Calculated properties

- SnAu2F8 (space group P-1), two-dimensional crystal, 2 monolayers: rVV10 (remark: doubtful) direction-averaged hole mass mh (harmonic mean) 5.625 m0
- La2Pd5Ge2 (space group P4/mmm), neutral Pd_Ge center, periodic cell with 36 atoms: TASK mean density of states in a window of roughly ±0.4 eV centred on EF 0.370 states/eV per atom
- FeSeS(001) slab (space group P213), film thickness 8.3 Å: HSE12 computed minimum direct energy gap 3.127 eV
- Ca5CoO6 (space group C2/m), neutral Ca interstitial, 36-atom cell, from the pure elements: DFT-HSE06 (remark: doubtful: it includes the strain energy of another functional's geometry) formation enthalpy 2.26 eV
- La2Ni4AuSb3 (space group P-4m2), neutral V_La center, 30 atoms per supercell, pure elements as reference: DFT-PBEsol formation enthalpy 4.42 eV
- TiCrIr6 (space group P-6m2), neutral Cr-on-Ir antisite (site 1 of 2), 24-atom cell: PBEsol+DMFT maximum PM-phase persistent d-shell moment 2.044 μ_B, largest instantaneous d-shell magnetic moment 2.707 μ_B
- C54-titanium disilicide, Rh_Ti center, 1 out of 12: DFT-PBEsol mean density of states in a window of roughly ±0.4 eV centred on EF 0.347 states/eV per atom
- TiMnRhGe (space group F-43m): PET-OMat-S (machine-learned potential) compression modulus 191 GPa